At the r2SCAN+rVV10 on rev-vdW-DF2 geometries level, an ordered monolayer of the amine C18H39N (R-NH2 → RNH2*, R = octadecyl) on clean copper (100) surface (remark: not checked against measurements; a small difference, which magnifies errors; at one density or more, not every molecule is bonded to the surface) shows an incremental reaction energy per added molecule (4.51 → 5.26 nm⁻², negative if exothermic) of -2.2 eV.
At the optB88-vdW on rev-vdW-DF2 geometries level, an ordered monolayer of the thiol C8H18S (R-SH → RS* + ½ H2, R = octyl) on clean platinum (111) surface (remark: not checked against measurements; a small difference, which magnifies errors) shows an incremental reaction energy per added molecule (3.75 → 4.28 nm⁻², negative if exothermic) of -1.7 eV and an incremental reaction energy per added molecule (4.28 → 5.00 nm⁻², negative if exothermic) of -1.5 eV.